Simulation summary

monoclinic BaVSe4 (Pc, monoclinic)
functional: DFT (r2SCAN)
computed direct band gap: 0.27 eV